Q: What does HSE06 give for monoclinic BaFeSO in P2$_1$/m, no. 11?
A: The formation energy is -1.93 eV/atom.

Q: What does SevenNet-0 (machine-learned potential) give for rhombohedral CuGeSbTe in R3m, no. 160?
A: The formation energy is -0.03 eV/atom.

Task: estimate the PBEsol result for Ge2SSeTe2 in C2 (remark: without LO-TO splitting).
Answer: highest zone-center phonon frequency 351 cm-1

Task: estimate the r2SCAN+D4 result for hexagonal Ca$_3$BBiO$_3$ in P6$_3$/mmc, no. 194 (on the lattice of Ca3BSbO3).
Answer: static dielectric constant 12.3

Task: estimate the r2SCAN result for orthorhombic Ta$_5$V in Cmmm, no. 65 (+0.75% biaxial strain in the (010) plane).
Answer: longest distance from Ta to its first shell of neighbours 3.411 Å and strain normal to the (010) plane -0.867 %

Task: estimate the r2SCAN+SOC result for orthorhombic PbGe$_2$Si$_5$ in Pmm2, no. 25.
Answer: computed band gap 0.00 eV

Q: What does rVV10 give for tetragonal LuBiO$_2$I$_2$ in P4mm, no. 99?
A: The volume is 24.3 Å³/atom.

Task: estimate the evGW0@r2SCAN result for rhombohedral Al$_7$N$_3$Sb$_4$ in R3, no. 146 (on the lattice of Ga7N3Sb4).
Answer: computed smallest direct gap 1.551 eV

Task: estimate the HSE12 result for cubic TiRuTe in F$\bar{4}$3m, no. 216.
Answer: computed smallest direct gap 2.163 eV

Task: estimate the PBEsol result for chalcopyrite copper indium selenide in I$\bar{4}$2d, no. 122 (at 1 GPa).
Answer: lowest optical phonon at the zone centre (negative if imaginary) 54.29 cm⁻¹, mean lattice thermal conductivity at 300 K 7.714 W/(m K), lattice thermal conductivity across the c axis at 300 K 7.716 W/(m K), lattice thermal conductivity along the c axis at 300 K 7.710 W/(m K) and mean lattice thermal conductivity at 300 K with a single isotope of each element 7.790 W/(m K)
As measured, CuInSe2 (chalcopyrite, I-42d) at ambient pressure has a thermal conductivity of 3.7 W/(m K) (300 K).

Task: estimate the HSE06 result for GaAlIn₂As₂PSb in #6.
Answer: computed band gap 0.39 eV

Q: What does PBEsol give for hexagonal CdMoN$_2$ in P6$_3$mc, no. 186?
A: The lowest optical phonon at the zone centre (negative if imaginary) is 33.93 cm⁻¹.